{"compound": "GaB3N2P2", "space_group": "Pmm2", "method": "DFT (LDA)", "electron band mass [mₑ]": 0.50}
{"compound": "SnGeS3Se", "space_group": "P1", "system": "(001) plane strained biaxially by -1.5%", "method": "optB86b-vdW", "electron band mass [mₑ]": 0.33}
{"compound": "Pb2NiWO6", "space_group": "I4/m", "method": "DFT-PBE", "remark": "doubtful", "electron band mass [mₑ]": 0.73}
{"compound": "wolframite-type MnWO4", "system": "(100) plane strained biaxially by +1.5%", "method": "r²SCAN+rVV10", "remark": "doubtful", "electron band mass [mₑ]": 2.22}